DFT results

Crystal & Symmetry & Functional & Bulk modulus [GPa] \\
\hline
ZrSnO$_4$ & I4$_1$md, no. 109 & r2SCAN meta-GGA & 209 \\
SrMg$_2$Ag$_4$ & I4/mmm, no. 139 & r2SCAN meta-GGA & 57 \\
Co$_3$SnGe$_2$ & Pnma, no. 62 & r2SCAN meta-GGA & 128 \\
FeCo$_2$B & Pnma, no. 62 & r2SCAN meta-GGA & 233 \\
RbGdTi$_2$O$_6$ & Cmc2$_1$, no. 36 & r2SCAN meta-GGA & 91 \\
NiSeS & P3m1, no. 156 & r2SCAN+rVV10 & 63 \\
MgGa$_4$Al$_7$Nb$_3$O$_{24}$ & Cm, no. 8 & r2SCAN meta-GGA & 170 \\
bismuth zinc titanate (Bi$_2$ZnTiO$_6$) & Pc, no. 7 & r2SCAN meta-GGA & 61 \\
Mg2Al2O5 & P-3m1 & r2SCAN meta-GGA & 99 \\
LiIr3O8 & C2/m & r2SCAN meta-GGA & 185 \\
GaO & Imm2 & r2SCAN meta-GGA & 76 \\
Pd2HfS4 & I41/a & r2SCAN meta-GGA & 121 \\
FeAlN2 & P-4m2 & r2SCAN meta-GGA & 191 \\
L10 MnGa & P4/mmm & r2SCAN meta-GGA & 100 \\
MgBeO$_2$ & I$\bar{4}$2d, no. 122 & r2SCAN meta-GGA & 164 \\
Tm9Cr3Sb4O28 & P2 & r2SCAN+U & 186 \\